{"formula": "ZrAgAl (110) surface", "sg": "Cmcm", "case": "9.1 Å slab", "xc": "HSE06 hybrid DFT", "theoretical electronic band gap [eV]": 0.00}
{"formula": "Sr₂UCu₂S₅ (010) surface", "sg": "C2/m", "case": "5.9 Å slab", "xc": "GGA-PBEsol", "surface energy σ [J m-2]": 0.94}
{"formula": "InSb₂Se (010) surface", "sg": "P1̄", "case": "20.9 Å slab", "xc": "DFT-LDA", "ionisation energy [eV]": 4.97}
{"formula": "Rh₂Co₃ (101̄1) surface", "sg": "R3̄m", "case": "4.5 Å slab", "xc": "PBEsol+SOC", "density of states within about 0.2 eV of the Fermi energy [states/eV per atom]": 1.593, "maximum atom-resolved spin moment [μB]": 1.935, "maximum absolute local orbital moment [μB]": 0.105}
{"formula": "AgSn₂Bi (001) surface", "sg": "Cmcm", "case": "4.3 Å slab", "xc": "HSE06 hybrid DFT", "remark": "doubtful: it includes the strain energy of another functional's geometry", "surface energy σ [J m-2]": 0.41}
{"formula": "TiPtSi2", "sg": "Pmn21", "case": "Ga substituting for Si (next to 4 Pt, 3 Si and 3 Ti), 1 in 16", "xc": "r2SCAN meta-GGA", "cell parameter a [angstrom]": 3.979, "b-axis length [angstrom]": 5.673, "cell parameter along the c axis [angstrom]": 5.110, "⟨d_NN⟩ (dopant site, 10-fold coordination) [angstrom]": 2.663, "change in average atomic volume [%]": 0.405}
{"formula": "PdPtNi₄B₂", "sg": "Amm2", "xc": "r2SCAN meta-GGA", "bulk modulus B_0 [GPa]": 233}
{"formula": "HfTi₂SiO₈", "sg": "Cmm2", "xc": "MACE-MPA-0 (machine-learned potential)", "volume [Å³/atom]": 10.4}